r²SCAN+rVV10 predicts that ordered BaTe0.25S0.75 (Cmmm, orthorhombic) has a gap slope with pressure of -52.2 meV/GPa, a computed gap slope with log volume of 2.19 eV, a computed least direct gap slope with log volume of 2.19 eV and a hydrostatic bulk modulus of 41.9 GPa.
r²SCAN+rVV10 predicts that SrMgBiF (P4/nmm, tetragonal) has a gap slope with pressure of -1.2 meV/GPa, a computed gap slope with log volume of 0.06 eV, a computed least direct gap slope with log volume of 0.24 eV and a hydrostatic bulk modulus of 44.7 GPa.
r²SCAN+rVV10 predicts that C8H10BaN2O7 (C2/c, monoclinic) has a gap slope with pressure of -53.2 meV/GPa, a computed gap slope with log volume of 1.70 eV, a computed least direct gap slope with log volume of 0.43 eV and a hydrostatic bulk modulus of 32.0 GPa.
r²SCAN+rVV10 predicts that Ca2LaAgTe4 (P2/m, monoclinic) has a gap slope with pressure of -59.0 meV/GPa, a computed gap slope with log volume of 2.68 eV, a computed least direct gap slope with log volume of 2.50 eV and a hydrostatic bulk modulus of 45.5 GPa.
DFT (r2SCAN) predicts that LaInWO6 (P-31c, trigonal) has a gap slope with pressure of 6.4 meV/GPa, a computed gap slope with log volume of -0.79 eV, a computed least direct gap slope with log volume of -1.11 eV and a hydrostatic bulk modulus of 125 GPa.
r²SCAN+rVV10 predicts that C5H13N3O5 (P2_1, monoclinic) has a gap slope with pressure of 68.9 meV/GPa, a computed gap slope with log volume of -1.41 eV, a computed least direct gap slope with log volume of -1.36 eV and a hydrostatic bulk modulus of 20.4 GPa.
DFT (r2SCAN) gives AgBiPtS3 (P2_12_12_1, orthorhombic) a gap slope with pressure of 39.7 meV/GPa, a computed gap slope with log volume of -1.56 eV and a hydrostatic bulk modulus of 39.2 GPa.
r²SCAN+rVV10 gives C12H10Cd2N16 (P-1, triclinic) a gap slope with pressure of 4.3 meV/GPa, a computed gap slope with log volume of -0.07 eV, a computed least direct gap slope with log volume of 0.32 eV and a hydrostatic bulk modulus of 17.1 GPa.